DFT results

Formula; System; Functional; Remark; ²⁷Al nuclear quadrupole coupling constant (NQCC) [MHz]; net spin within the atom's Voronoi cell [electrons]
corundum (aluminum oxide); V_Al center, charge +3, spin 2, about C1 symmetry, nucleus: Al with 6 O at 1.82 to 1.94 Å, 1.9 Å from the atom with the most spin; PBEsol on HSE06 geometries; "a lower, rearranged state exists; the state is in doubt; the ground state is unsure"; -2.86; -0.006
wurtzite aluminum nitride; C_N-V_Al complex, charge -1, spin 1/2, about Cs symmetry, nucleus: Al with 4 N at 1.80 to 1.91 Å, 3.79 Å from the atom with the most spin, mean of 2 alike; PBEsol on HSE06 geometries; this charge is never the stable one; -7.62; 0.000